- La1 Pt1 Sn1 in P-62m, No. 189, (21-31) face: r2SCAN surface energy 1.1 J/m^2
- Ca1 N3 Ti2 in Immm, No. 71, (001) face: r2SCAN surface energy 1.5 J/m^2
- delafossite CuRhO2 in R-3m, No. 166, (01-12) face: r2SCAN surface energy 1.2 J/m^2
- Al3 B2 Ru4 in P4/mmm, No. 123, (100) face: r2SCAN surface energy 2.3 J/m^2
- Pd3 Zr7 in P63mc, No. 186, (10-12) face: r2SCAN surface energy 1.7 J/m^2
- Ge4 Ni3 in C2/m, No. 12, (100) face, NSP calculation: r2SCAN surface energy 1.3 J/m^2
- Ca1 P2 Rh2 in I4/mmm, No. 139, (105) face: r2SCAN surface energy 0.9 J/m^2
- TiNiSi-type MnNiGe, (112) face: r2SCAN surface energy 1.4 J/m^2
- Fe2Co3Al in P-3m1, (10-12) surface: r2SCAN surface energy 2.6 J/m^2
- Al1 Ge3 Pt4 in Pm, No. 6, (11-1) face: r2SCAN surface energy 1.4 J/m^2
- Ag4TeSe5 in P1, (10-1) surface: r2SCAN (remark: perhaps lowered by a distortion) surface energy 0.2 J/m^2
- Hf2Cu2Ga3 in I4/mmm, (001) surface: r2SCAN surface energy 0.9 J/m^2
- Cu1 Pt2 Ti1 in P4/mmm, No. 123, (101) face: r2SCAN+rVV10 surface energy 2.1 J/m^2
- Al2 Cd1 Ge1 N4 in Pmn21, No. 31, (230) face: r2SCAN surface energy 1.9 J/m^2
- Ca3Pd2Ga9 in Immm, (010) surface: r2SCAN surface energy 1.0 J/m^2
- Cu5 Pd5 Sm2 in Pmmm, No. 47, (001) face: r2SCAN surface energy 1.5 J/m^2
- Mg1 N1 Zr2 in R-3m, No. 166, (10-14) face: r2SCAN surface energy 1.4 J/m^2
- YAl2 (yttrium dialuminide) in I41/amd, No. 141, (112) face: r2SCAN surface energy 1.1 J/m^2
- double perovskite tricalcium tungstate, (011) face: r2SCAN surface energy 1.2 J/m^2
- C3 Ta2 Zr2 in C2/m, No. 12, (31-1) face: r2SCAN surface energy 2.1 J/m^2
- La3NiPt in R3, (0001) surface, no spin: r2SCAN surface energy 0.8 J/m^2
- wurtzite-derived Mg2SbN3 in Cmc21, No. 36, (110) face: r2SCAN+rVV10 surface energy 1.9 J/m^2
- CsTeSe3 in P21/c, (100) surface: r2SCAN+rVV10 surface energy 0.4 J/m^2
- C16 La1 Ta8 Ti7 in P-1, No. 2, (132) face: r2SCAN surface energy 1.3 J/m^2